Computed values

Compound	Symmetry	System	Functional	Remark	Ionization energy [eV]	experimental value
ZnTe	P63mc, hexagonal	(10-10) surface plane, 7.4 Å film	HSE06@PBE	-	5.68	ZnTe (phase not stated): ionisation energy 5.76 eV (photothreshold)
Sc2CS	P63/mmc, hexagonal	(11-20) surface plane, 3.4 Å film	hybrid DFT (HSE06)	-	4.63	-
LiUO3	R3c	(11-20) surface, 10.8 Å film	DFT (PBEsol)	-	3.53	-
Ca2CdI6	C2/m, monoclinic	nanosheet, 3 layers	TASK	-	7.13	-
KNbO3	R-3, rhombohedral	(11-20) surface plane, 10.9 Å film	AM05	-	6.24	-
Ga4NP2Sb	P3m1, trigonal	(11-20) surface plane, 5.7 Å film	BLYP	-	4.65	-
M-TbTaO4	-	(010) surface plane, 10.9 Å film	DFT (PBEsol)	-	5.16	-
SbSeCl	C2/m	sheet, 2 layers	PBEsol+D3(BJ)	-	6.01	-
Pb4SnTe5	Immm	(100) surface, 9.1 Å film	HSE03	-	4.78	-
Ba4SSe3	R-3m	(11-20) surface, 11.5 Å film	DFT (r2SCAN)	-	3.91	-
SrV3O8	C2/m, monoclinic	(100) surface plane, 8.6 Å film	DFT (PBEsol)	-	5.22	-
K2TeBr4I2	C2/m, monoclinic	(001) surface plane, 6.4 Å film	vdW-DF-cx	-	6.02	-
Hf2PtSe4Te2	-	sheet	HISS	doubtful	5.52	-
ZnPbF6	R-3, rhombohedral	(10-10) surface plane, 7.6 Å film	r²SCAN+rVV10	-	8.76	-
monoclinic LaTaO4	P21/c	(001) surface, 7.6 Å film	hybrid DFT (HSE06)	-	6.71	-
Pd2GeO6	-	As_O (next to 2 Ge and 1 Pd) in a sheet, 1 in 30	SCAN+rVV10	doubtful	7.16	-